Computed values

- oxygen interstitial close to the amorphous Al2O3/amorphous InGa3Zn2O8 interface, d = 6.9 Å from interface 2 into a-InGa3Zn2O8, bonding: 2 O (q = +2), 1 Ga + 2 In (q = -2): r2SCAN meta-GGA (remark: one site in one model; a metastable level in HSE06; includes a wider rearrangement of the stack; the defect moves or rebonds away from this site; not converged with the cell's size; its depth differs with its charge; the same calculation in HSE06 missed its lab check) (0/-1) charge transition level above the VBM of amorphous InGa3Zn2O8 0.70 eV, (-1/-2) charge transition level above the VBM of amorphous InGa3Zn2O8 0.61 eV